Computed values

r2SCAN meta-GGA gives rhombohedral Sr2Cu15Zn2 (R-3m) a reflectivity (450 nm) of 59 %, a reflectivity (550 nm) of 63 %, a reflectivity (633 nm) of 74 % and a reflectivity (650 nm) of 76 %.
r2SCAN shifted to the HSE06 gap gives orthorhombic Y2OSe2 (Pnma) a refractive index along the a axis at 589 nm of 2.46, a refractive index n along [010] at λ = 589 nm of 2.67 and an index of refraction along c at a wavelength of 589 nm of 2.68.